First-principles data

DFT-PBEsol gives Li2Ga (space group Cmcm) (+1.5% biaxial strain in the (010) plane, other dimensions held) a calculated band gap Eg of 0.00 eV.